DFT results

[RPBE//r2SCAN+rVV10] hydroxylated wurtzite ZnO(0001), with 5.6 bridging OH per nm², reaction OH* + CF3COOH → O2CCF3* + H2O (surface group's replacement), 1.08 nm² cell (remark: not checked against measurements; the polar slab has an unscreened field): reaction energy at the most stable site found, from separated reactants to separated products = -0.94 eV
[r2SCAN] Cl substituting for Al at the metastable form of the coincidence interface of RuAl(110) with O-terminated α-quartz SiO2(0001), solute occupying an Al site 0.6 Å from the interface plane, one per 1.26 nm², surface cells matched 10:6, rotated by 0°, SiO2 strained 1.1% and -1% (remark: not checked against measurements; an idealized interface, with no sites tried inside the SiO2; the partner has distorted; the clean interface may be only metastable; may not be fully relaxed; the host has moments that may be an artifact; the interface was relaxed in a higher electronic state; the solute relaxes over 1 Å off that site): ΔE_seg from a substitutional site in bulk RuAl (negative = attractive) = -4.30 eV
[harmonic transition-state theory on RPBE//rev-vdW-DF2] reaction Hf(N(CH3)2)3(NH2)* → Hf(N(CH3)2)3* + NH2* on Hf/N-terminated HfN(100): log10 of the forward rate constant in s⁻¹ at 200 °C = 2.9, log10 of the forward rate constant in s⁻¹ at 300 °C = 4.8, log10 of the forward rate constant in s⁻¹ at 400 °C = 6.1
[LAK with a full core hole on r2SCAN geometries] In-Ga-Zn oxide (amorphous, 5:1:6 metal atomic ratio), O atom (neighbours Zn at 1.96 Å (which has 4 O), Ga at 1.99 Å (3 O), Zn at 2.00 Å (4 O), Zn at 2.09 Å (4 O); 3.05 Å from the defect) at an O vacancy (charge 0; the missing O was bonded to 1 In, 1 Ga and 1 Zn; nearest metals Ga at 1.5 Å, Zn at 1.7 Å, In at 2.4 Å, Zn at 3.2 Å and In at 3.7 Å), 1 eV smearing, energy calibration from the experimental ZnO peak position (remark: such values missed their lab check; a learned potential made the glass): O K-edge onset energy (σ = 0.25 Mb) = 532.11 eV, spectral centroid Ec of the oxygen K-edge absorption in the range 528 to 548 eV = 538.41 eV, energy position E_max of the only O K-edge XAS maximum = 536.3 eV
[RPBE + a Boltzmann size-effect model] CsCl-type osmium monosilicide, monocrystalline, zero surface specularity, mean over crystallographic orientations (remark: not checked against measurements; its bulk resistivity comes from a calculation that missed its lab check): line resistivity at 295 K (5 nm CD, aspect ratio 1) = 36.4 μΩ·cm, line resistivity at 295 K (10 nm CD, aspect ratio 1) = 21.0 μΩ·cm, line resistivity at 295 K (20 nm CD, aspect ratio 1) = 13.0 μΩ·cm, line resistivity at 295 K (50 nm CD, aspect ratio 1) = 8.10 μΩ·cm
[PBEsol ΔSCF on r2SCAN+rVV10 geometries] bare amorphous Al2O3, surface Al atom (bonded to 4 O, and to Cl of the adsorbate; 1.0 Å below the adsorbate-free surface's top heavy atom) beside intact adsorbed HfCl4, coverage 0.90 per nm² (remark: its lab check passed, but had no case like this; one small patch, and a learned potential made the glass; at best metastable, as a reacted form is lower): ΔBE(Al 2p3/2) vs. the substrate peak = 0.51 eV
[optB88-vdW//rev-vdW-DF2] reaction Ti(CH3CH(CH3)OH)(CH3CH(CH3)O)3(NH)* → Ti(CH3CH(CH3)O)3(NH)* + CH3CH(CH3)OH* on N/Ti-terminated TiN(100) (remark: the same calculation in rev-vdW-DF2 missed its lab check): activation barrier relative to the adsorbed reactant = 0.42 eV
[transition-state theory on HSE06-D3(BJ)//r2SCAN+rVV10] α-cristobalite SiO2(101) with 4.9 Q3 silanols (single Si-OH) per nm², reaction O-SiH3* + O3 → O-SiH2(OOOH)* (oxidant's insertion; following O-H* + SiH3(NiPr2) → O-SiH3* + HNiPr2; the grafted Si is bonded to one O of the surface), surface cell area 1.63 nm² (remark: not checked against measurements; one determinant describes ozone poorly): log10 of the rate constant in s⁻¹ from the adsorbed state at 300 °C = 9.3, log10 of the rate constant in s⁻¹ from the adsorbed state at 400 °C = 9.7
[RPBE ΔSCF on r2SCAN+rVV10 geometries] clean NiSi(010) slab (Miller indices referred to the Pnma cell with b shortest), Cl atom (bonded to Ti) of intact adsorbed TiCl4, surface concentration Γ = 0.89 nm⁻² (remark: not checked against measurements; the thin slab distorts; the surface is metastable, as it has a lower form; may be in another magnetic state; at best metastable, as a reacted form is lower): ΔBE(Cl 2p3/2) vs. Cl bonded to Ti in TiCl4(g) (adsorbate-free surface work function Φ added) = -3.14 eV
[r2SCAN on r2SCAN+rVV10 geometries] gaseous (1,5-cyclooctadiene)(ethylcyclopentadienyl)iridium (Ir(EtCp)(cod)), C atom (bonded to H, 2 C and Ir; C-C 1.43 Å, C-Ir 2.24 Å; one of 2 alike), isolated molecule: Bader atomic charge q(C) in the electronic ground state = -0.18 e, q_Bader(C) with the core hole (hole charge included) = -1.22 e, range of initial-state C 1s core-level shifts among like atoms (max − min) = 0.09 eV
[LC-ωPBE-D3(BJ)/SMD//B3LYP-D4 with no outer waters] the aqueous conversion of [Cr(C2H4NO2)(H2O)4]²⁺ (octahedral, quartet, ligand bound by 1 amine N and 1 carboxyl O) to [Cr(C2H5NO2)(OH)(H2O)4]²⁺ (octahedral, quartet, ligand bound by 1 carboxyl O, protonated at amine N), balanced by liquid water; ligand, in any protonation state: glycinate (remark: not checked against measurements): standard Gibbs free energy change at 25 °C = 13.4 kJ/mol
[ωB97M-V//ωB97X-D3(BJ)] gas-phase dissociative electron attachment e⁻ + Ti(NH2)3(NMe2) → Ti(NH2)3⁻ + NMe2 (remark: not checked against measurements; a ground state's spin is unsure; spin-contaminated): thermochemical threshold at 0 K = 3.18 eV